| crystal | space group | case | functional | remark | result | measured |
|---|---|---|---|---|---|---|
| ordered FeS$_{0.5}$Se$_{0.5}$ | P4mm | freestanding sheet, 4 layers thick | rev-vdW-DF2 | doubtful | average nearest-neighbor distance 2.194 Å; thickness d from the bottommost to the topmost atom 18.37 Å; average interlayer spacing 5.253 Å | - |
| Pt1 Se1 Te1 | P3m1 | P substitutional on Te, sublattice concentration 1/9 | GGA-PBEsol | - | mean density of states in a window of roughly ±0.4 eV centred on E$_{F}$ 0.307 states/eV per atom | - |
| willemite-II silicon nitride | - | Bi substitutional on Si, sublattice concentration 1/12 | RPBE | - | net spin magnetic moment per cell 0.956 Bohr magnetons; largest single-site spin moment (m$_{max}$) 0.154 Bohr magnetons | - |
| Pd1 Ru3 | Pm$\bar{3}$m | - | PET-OMAD-S (machine-learned potential) | - | ΔH$_{f}$ 0.27 eV atom⁻¹ | - |
| Zn1 Zr2 | I4/mmm | neutral Zr vacancy, 27-atom simulation cell | DFT-LDA | - | mean outward displacement of first-shell atoms from the defect site -0.121 Å; largest host-atom relaxation distance 0.829 Å | - |
| RbCl (rubidium chloride) | R$\bar{3}$m | Ba substitutional on Rb, 25% Ba doping, +1% biaxial strain in the (111) plane | r2SCAN meta-GGA | doubtful | net spin magnetic moment per cell 0.000 Bohr magnetons; largest single-site spin moment (m$_{max}$) 0.000 Bohr magnetons | - |
| Nb3 Ti1 Zr2 | P$\bar{6}$m2 | - | optB88-vdW | doubtful: it includes the strain energy of another functional's geometry | enthalpy of mixing ΔH$_{mix}$ from the P$\bar{6}$m2 end members ZrTi$_{2}$ and ZrNb$_{2}$ 12.60 meV per atom | - |
| Ge1 O8 Si1 Sn2 | Cmmm | - | GGA-PBEsol | - | cell volume per atom 10.4 Å³/atom | - |
| ordered Sc$_{0.875}$In$_{0.125}$N | C2/m | neutral Sc vacancy (site 4 of 4), 32-atom simulation cell | GGA-PBE | - | mean outward displacement of first-shell atoms from the defect site 0.139 Å; largest host-atom relaxation distance 0.145 Å | - |
| CdCl$_{2}$ (cadmium chloride) | R$\bar{3}$m | freestanding sheet, 1-layer | LAK | - | E$_{vac}$ − E$_{CBM}$ 3.59 eV | - |
| B2 ruthenium monosilicide | - | Sn substitutional on Si, sublattice concentration 1/16 | DFT-LDA | doubtful: it includes the strain energy of another functional's geometry | energy of substitution 2.16 eV | - |
| Cu3 Mn3 Sn2 | Amm2 | - | GGA-PBE | - | net spin moment 1.04 Bohr magnetons per atom | - |
| Ga2TeS | P-6m2 | Zn substituting for Ga (next to 1 Ga and 3 Te), under +1.5% of biaxial strain in the (0001) plane (on the ordered crystal's own axes), 6.25% Zn | PBE+D3(BJ) | doubtful | lattice parameter c 15.76 Å | - |
| WSi$_{2}$ (tungsten disilicide) | - | thin (001)-oriented layer, approximately 8 Å thick, with Ge on the outermost Si sites | GGA-PBE | - | average nearest-neighbor distance 2.635 Å; thickness d from the bottommost to the topmost atom 6.839 Å; distance from a substituted site to the nearest host atom in the film 2.741 Å | - |
| Al1 In2 N3 | P3m1 | Hg substitutional on Al, sublattice concentration 1/4 | GGA-PBEsol | doubtful: the moment doesn't fit the electron count, so bands are partly filled on this k-mesh | computed highest occupied to lowest unoccupied eigenvalue gap 0.000 eV | - |
| Pd1 Pt1 S2 Se2 | Pc | - | DFT-LDA | doubtful: the gap is so narrow that the bands may be crossed or inverted | computed VBM–CBM gap 0.13 eV | - |
| Ba1 O6 Sc2 Zr1 | Pmc2$_{1}$ | - | GGA-PBEsol | doubtful | direction-averaged hole mass m$_{h}$ (harmonic mean) 1.566 m_0 | - |
| Ta1 Te4 V1 | P2/m | freestanding sheet, 1-layer | HSEsol | - | largest single-site spin moment (m$_{max}$) 1.893 Bohr magnetons | - |
| C1 N4 Si2 | Aea2 | neutral N-on-C antisite, 28-atom supercell, referenced to the pure elements | GGA-PBEsol | - | defect formation enthalpy ΔH$_{f}$ 2.55 eV | - |
| Li$_{3}$PSe$_{4}$ (lithium tetraselenophosphate) | I$\bar{4}$2m | - | PET-OMat-S+D3(BJ) (machine-learned potential) | - | G$_{H}$ 7.93 GPa; E$_{VRH}$ 21.94 GPa; stiffness matrix element C11 39.89 GPa; stiffness matrix element C12 27.06 GPa; stiffness matrix element C13 29.70 GPa; stiffness matrix element C33 32.78 GPa | - |
| Nb1 Se4 V1 | Cmmm | (100) slab, 13.0-Å-thick slab | DFT-LDA | - | mean density of states in a window of roughly ±0.2 eV centred on E$_{F}$ 0.792 states/eV per atom; spin polarization P close to the Fermi level 2.85 %; largest single-site spin moment (m$_{max}$) 0.462 Bohr magnetons | - |
| ordered AlAs$_{0.75}$P$_{0.25}$ | P$\bar{4}$3m | Sn substitutional on Al, sublattice concentration 1/16 | GGA-PBE | - | unit-cell parameter a 5.713 Å; average distance from the impurity site to the 4 nearest atoms 2.674 Å; atomic volume change ΔΩ/Ω$_{0}$ 1.840 % | - |
| ordered In$_{0.5}$Ga$_{0.5}$Te | P3m1 | - | r²SCAN+D3(BJ) | - | unit-cell parameter a 4.191 Å; lattice parameter c 26.09 Å | - |
| C1 Ge2 Pb1 | P$\bar{6}$m2 | (11$\bar{2}$0) slab, 3.9-Å-thick slab | DFT-LDA | - | mean density of states in a window of roughly ±0.2 eV centred on E$_{F}$ 0.553 states/eV per atom | - |
| Al2 Zn1 | P$\bar{3}$m1 | - | GGA-PBEsol | - | mean density of states in a window of roughly ±0.2 eV centred on E$_{F}$ 0.340 states/eV per atom; ⟨v$_{F}$⟩ 13.16 10⁵ m/s | - |
| BaSi | Cmcm | - | GGA-PBEsol | doubtful | ⟨v$_{F}$⟩ 2.800 10⁵ m/s | - |
| C1 Hf1 N2 Zr2 | P3m1 | Pb substitutional on Zr (next to 6 N), sublattice concentration 1/8 | PET-OMat-S (machine-learned potential) | - | energy of substitution 6.45 eV | - |
| Al5 Cu3 Rh2 | Cm | (010) slab, 8.2-Å-thick slab | GGA-PBE | - | mean density of states in a window of roughly ±0.2 eV centred on E$_{F}$ 0.396 states/eV per atom | - |
| TiNbSi4 | Amm2 | (010) surface, 3.5 Å film | GGA-PBEsol | - | mean density of states in a window of roughly ±0.2 eV centred on E$_{F}$ 0.964 states/eV per atom | - |
| Co | Fm-3m | (001) surface, 8.7 Å film | GGA-PBE | doubtful: it includes the strain energy of another functional's geometry | surface energy 2.51 J/m^2 | Co (Fm-3m): mean surface energy = 2.282 J/m² (high temperature, near melting point) |
| CoNi2Si6 | I4/mmm | - | MACE-MPA-0 (machine-learned potential) | - | ΔH$_{f}$ -0.42 eV atom⁻¹ | - |
| Hf3 O12 Sr4 Zr1 | P4/m | - | GGA-PBE | - | cell volume per atom 14.0 Å³/atom | - |